DFT results

At the r²SCAN level, the recoil ejection of Al2Cl5 from the surface of hydroxylated α-Al2O3(0001), with 15.3 bridging OH per nm², then modified (OH replaced by Cl: 15.3 per nm²) (1.37 nm² cell, 0 K, initial velocity along the outward normal given to the whole Al$_{2}$Cl$_{5}$ unit, which is anchored by 2 Al-Cl bonds and whose Al sits 1.71 Å below the top atom) shows a mean Al–Cl anchoring bond length, pre-kick of 2.30 Å, a mean Al-Cl bond length within the group before the kick of 2.20 Å, a total Bader charge of the group before recoil of 0.80 e, an initial Bader charge of the Al recoil atom of 2.39 e and an average QTAIM charge of the Cl atoms directly bonded to it before the impulse of -0.81 e.